Ge2Hg2O5 (C2, monoclinic) by r²SCAN with independent particles and HSE06's gap => ion-clamped dielectric constant within the independent-particle approximation (IPA) 3.83, Vd 17.8, difference in optical absorption threshold between polarizations 0.28 eV, α at λ = 589 nm 0.00 per μm
CaS4SiSn (Pnma, orthorhombic) by r²SCAN+rVV10 with independent particles and HSE06's gap => ion-clamped dielectric constant within the independent-particle approximation (IPA) 5.81, Vd 10.9, difference in optical absorption threshold between polarizations 0.04 eV, photovoltaic efficiency limit for an absorber thickness of 500 nm 1.9 %, α at λ = 589 nm 0.00 per μm
Ba2RuH6 (barium ruthenium hydride) (Fm-3m, cubic) by r²SCAN with independent particles and r²SCAN's gap => ion-clamped dielectric constant within the independent-particle approximation (IPA) 4.62, difference in optical absorption threshold between polarizations 0.00 eV
HgSnF6 (mercury tin fluoride) (R-3, rhombohedral) by r²SCAN with independent particles and HSE06's gap => ion-clamped dielectric constant within the independent-particle approximation (IPA) 2.37, Vd 51.0, difference in optical absorption threshold between polarizations 0.07 eV, α at λ = 589 nm 0.00 per μm
F6GeHg3 (Cmmm, orthorhombic) by an independent-particle absorption spectrum (r²SCAN, shifted to HSE06's gap) => ion-clamped dielectric constant within the independent-particle approximation (IPA) 4.20, calculated absorption onset relative to the band gap 0.40 eV
antimony sulfoiodide (SbSI) (C2/m, monoclinic), gap: own, wavelength: 589, thickness: 500 by r²SCAN+D4 with independent particles and r²SCAN+D4's gap => ion-clamped dielectric constant within the independent-particle approximation (IPA) 9.23 [experimental value: SbSI (phase not stated): electronic permittivity 10 (along c, 295 K)]
Br2Cl2Te (P2/c, monoclinic) by r²SCAN+rVV10 with independent particles and HSE06's gap => ion-clamped dielectric constant within the independent-particle approximation (IPA) 5.28, Vd 7.8, difference in optical absorption threshold between polarizations 0.36 eV, photovoltaic efficiency limit for an absorber thickness of 500 nm 3.1 %, α at λ = 589 nm 0.00 per μm
SrSnSeS (I-4m2) by r²SCAN with independent particles and vdW-DF3-opt2's gap => ion-clamped dielectric constant within the independent-particle approximation (IPA) 13.11, difference in optical absorption threshold between polarizations 1.08 eV
ScSCl (Pmmn) by r²SCAN with independent particles and HSE06's gap => ion-clamped dielectric constant within the independent-particle approximation (IPA) 4.80, Vd 12.6, difference in optical absorption threshold between polarizations 0.50 eV, photovoltaic efficiency limit for an absorber thickness of 500 nm 1.4 %, α at λ = 589 nm 0.00 per μm
zincblende boron phosphide (F-43m, cubic) by an independent-particle absorption spectrum (r²SCAN, shifted to HSE06's gap) => ion-clamped dielectric constant within the independent-particle approximation (IPA) 8.02, IPA birefringence Δn(0) in the static limit 0.000, long-wavelength refractive index (IPA) 2.83, difference in optical absorption threshold between polarizations 0.00 eV, calculated absorption onset relative to the band gap 2.38 eV [experimental value: electronic permittivity 7.8 (300 K), refractive index 3.34 (at 458 nm, 298 K, Brewster angle)]
Br3LaO (P2_1, monoclinic) by r²SCAN+rVV10 with independent particles and HSE06's gap => ion-clamped dielectric constant within the independent-particle approximation (IPA) 5.00, Vd 8.2, difference in optical absorption threshold between polarizations 0.42 eV, photovoltaic efficiency limit for an absorber thickness of 500 nm 3.0 %, α at λ = 589 nm 0.00 per μm
KAuS2 (potassium gold sulfide) (C2/m, monoclinic) by r²SCAN+rVV10 with independent particles and HSE06's gap => ion-clamped dielectric constant within the independent-particle approximation (IPA) 5.75, difference in optical absorption threshold between polarizations 2.34 eV, photovoltaic efficiency limit for an absorber thickness of 500 nm 6.7 %, α at λ = 589 nm 0.00 per μm